Computed values

CaScGa3 (Cmcm) by r²SCAN -> resistivity times mean free path along worst axis 45.5 ×10⁻¹⁶ Ω m²